{"compound": "gas-phase silylation reaction CrO2Cl2 + Si2Cl6 → CrO2(SiCl3)Cl + SiCl4", "method": "ωB97X-D3(BJ)", "remark": "a species has a lower, rearranged form", "d(Cr–Si) of the new bond in the first product [Å]": 2.37, "MBO(Cr–Si) for the new bond in the first product": 0.80, "q_Hirshfeld(Cr) in product 1 [e]": 0.58}